| formula | system | theory | remark | lowest-energy charge state throughout the gap of In2O3 (bixbyite) [e] |
|---|---|---|---|---|
| Ga-for-In substitution with H introduced near the bixbyite In2O3(001)/amorphous Al2O3 heterointerface | in bixbyite In2O3, 3.7 Å from interface 1 | DFT-r2SCAN | one site in one model; shallow levels aren't counted | 1 |